{"compound": "BiMnSe3", "space_group": "P21/m", "method": "HSE06", "calculated bandgap [eV]": 0.0}
{"compound": "GdBrCl2", "space_group": "C2/m", "method": "r2SCAN+rVV10", "calculated bandgap [eV]": 3.8}
{"compound": "Au2HoSi2", "space_group": "I4/mmm", "method": "r²SCAN", "remark": "4f levels left out", "calculated bandgap [eV]": 0.0}
{"compound": "Ba4PBr2Cl", "space_group": "P2/m", "method": "HSE06", "calculated bandgap [eV]": 0.0}
{"compound": "C34H22N2S6", "space_group": "P-1", "method": "HSE06", "calculated bandgap [eV]": 0.9}
{"compound": "Ag3F2O", "space_group": "Pnma", "method": "HSE06", "calculated bandgap [eV]": 0.4}
{"compound": "SrCa2LaCo", "space_group": "P4/mmm", "method": "r²SCAN", "calculated bandgap [eV]": 0.0}
{"compound": "I3MnRb", "space_group": "P-1", "method": "HSE06", "calculated bandgap [eV]": 4.3}
{"compound": "Ba3K4O8Pa", "space_group": "C2/m", "method": "HSE06", "calculated bandgap [eV]": 1.2}
{"compound": "CI14Zr6", "space_group": "Cmce", "method": "HSE06", "calculated bandgap [eV]": 1.3}
{"compound": "Sr5Ru4O15", "space_group": "P-3c1", "method": "HSE06", "calculated bandgap [eV]": 1.8}
{"compound": "AlCNa2O7P", "space_group": "P21/m", "method": "r²SCAN", "calculated bandgap [eV]": 5.9}
{"compound": "Heusler ScPd2In", "space_group": "Fm-3m", "method": "r²SCAN", "calculated bandgap [eV]": 0.0}
{"compound": "Ca3LaAs3", "space_group": "P213", "method": "r2SCAN+rVV10", "calculated bandgap [eV]": 1.4}
{"compound": "Ca2O8Te3", "space_group": "C2/c", "method": "HSE06", "calculated bandgap [eV]": 4.9}
{"compound": "BBa2Ge2Ir2", "space_group": "C2/m", "method": "r²SCAN", "calculated bandgap [eV]": 0.0}
{"compound": "Au2Pd3", "space_group": "P21/m", "method": "r²SCAN", "calculated bandgap [eV]": 0.0}
{"compound": "FeSbO4", "space_group": "I-4m2", "method": "HSE06", "calculated bandgap [eV]": 4.0}
{"compound": "Cl2Cs2K2O", "space_group": "I4/mmm", "method": "HSE06", "calculated bandgap [eV]": 2.5}
{"compound": "Ba2La2Mn4O11", "space_group": "Cmmm", "method": "HSE06", "calculated bandgap [eV]": 1.6}
{"compound": "Cl4F2PbRb2", "space_group": "C2/m", "method": "HSE06", "calculated bandgap [eV]": 3.1}
{"compound": "CrIn2Na3O6", "space_group": "C2/m", "method": "HSE06", "calculated bandgap [eV]": 3.8}
{"compound": "Cu3F12InK2", "space_group": "C2/m", "method": "HSE06", "calculated bandgap [eV]": 0.0}
{"compound": "K2Ag3F8", "space_group": "P4/mmm", "method": "r²SCAN", "calculated bandgap [eV]": 0.0}
{"compound": "NiPdO3", "space_group": "Imm2", "method": "HSE06", "calculated bandgap [eV]": 0.9}
{"compound": "MgPbS2", "space_group": "R-3m", "method": "HSE06", "calculated bandgap [eV]": 1.4}
{"compound": "barium ditelluride", "space_group": "I4/mcm", "method": "HSE06", "calculated bandgap [eV]": 1.1}
{"compound": "Cl9Mg2PuRb3", "space_group": "P-3m1", "method": "HSE06", "calculated bandgap [eV]": 1.4}
{"compound": "Cd2Cl6Sr", "space_group": "P-31m", "method": "HSE06", "calculated bandgap [eV]": 5.3}
{"compound": "AgCu2F4", "space_group": "C2/c", "method": "HSE06", "calculated bandgap [eV]": 0.4}
{"compound": "P2S3SnY6", "space_group": "C2/m", "method": "r²SCAN", "calculated bandgap [eV]": 0.0}
{"compound": "Cs2RhSe2", "space_group": "Immm", "method": "HSE06", "calculated bandgap [eV]": 1.1}